DFT results

crystal  symmetry  system  method  remark  result
CoNi  P-6m2  -  PET-OMat-S (machine-learned potential)  -  volume 10.8 Å³/atom
AgLaSSrTe2  Cmcm  (010) facet, 7.2 Å film  BEEF-vdW  -  electron affinity (EA) 3.47 eV
BaFMnP  P4/nmm  (100) facet, 7.9 Å film  DFT (LDA)  doubtful  work function φ 2.83 eV
HfSe8TaTiZr  P2/m  -  r2SCAN+D3(BJ)+SOC  -  DOS within ~0.4 eV of EF 0.352 states/eV per atom; formation energy referenced to the P2/m phases of TiHf2TaSe8 and TiZr2TaSe8 0.218 meV per atom
HfMoSb  I4/mmm  neutral Mo_Hf, 30-atom cell  DFT (r2SCAN)  -  DOS within ~0.4 eV of EF 0.407 states/eV per atom
Au3V  P63/mmc  (0001) facet, 6.9 Å film  DFT-PBEsol  not the ground state  computed E_gap 0.00 eV
AsGa5InN5  Cm  neutral V_N (site 1 of 5), 36-atom cell  SG4  -  DOS within ~0.4 eV of EF 0.112 states/eV per atom
Ca2O4V  -  slab model of the (010) surface, about 14 Å thick (on the ordered crystal's own axes), with Mg for the outermost Ca  DFT-PBEsol  -  max. atomic spin moment ms 0.840 μB